Ni$_6$CoFe (Fm$\bar{3}$m) by PBEsol -> bulk modulus B 232 GPa
Be$_2$LiNaP$_2$ (P$\bar{3}$m1) by MS1 -> hole conductivity effective mass (directional harmonic mean) 0.474 m_e
Pd$_7$Ta (C2/m), Li-on-Pd substitution (Li$_\text{Pd}$) (next to 8 Pd and 4 Ta), substituted fraction x = 1/28 by r2SCAN -> N(E) within ~0.4 eV of E$_F$ 0.469 states/eV per atom
Y$_2$SSeH$_2$ (P$\bar{3}$m1), (11$\bar{2}$0) facet, film 9.4 angstroms in thickness by HSE06 -> vertical distance between the film's topmost and bottommost nuclei 7.985 Å, separation of the closest pair of atoms 2.024 Å